Simulation summary

Task: estimate the PBE0-D3(BJ)//ωB97X-D3(BJ) result for the gas-phase dissociative electron attachment e⁻ + SiMe3(nPr) → SiMe3 + nPr⁻ (remark: not checked against measurements).
Answer: thermodynamic threshold energy at 0 K 3.79 eV